the gas-phase reaction Hf(N(CH3)2)3Cp + SiH3OH → Hf(N(CH3)2)2(OSiH3)Cp + HN(CH3)2 (second reactant: a molecular model of a lone silanol, in its smallest model; surface modeled: silica) was studied in ωB97X-D3(BJ), where its Hf-O distance (new bond in the first product) equals 1.99 Å, its Hf-O Mayer bond order (new bond in the first product) equals 0.92, its Hirshfeld charge on the Hf in the first product equals 0.66 e, its H-N distance (new bond in the second product) equals 1.01 Å and its H-N Mayer bond order (new bond in the second product) equals 0.98.